| Compound | System | Functional | Vertical displacement of TiCl at 7.38 fs [Å] | Vertical displacement of TiCl at 14.93 fs [Å] | Vertical displacement of TiCl at 22.81 fs [Å] | Vertical displacement of TiCl at 31.3 fs [Å] | Vertical displacement of TiCl at 42.47 fs [Å] | Vertical displacement of TiCl at 56.11 fs [Å] |
|---|---|---|---|---|---|---|---|---|
| chlorinated rutile TiO2(110), with 2.6 terminal Cl and 2.6 bridging Cl per nm² | recoil ejection of TiCl from the surface, single trajectory, recoil energy 23.34 eV, whole TiCl group kicked along the outward surface normal, 5 Ti–O bonds to the surface, group's Ti atom 2.21 Å below the topmost atom, 1.15 nm² cell, 0 K | r²SCAN molecular dynamics | 0.540 | 1.06 | 1.55 | 2.01 | 2.52 | 3.05 |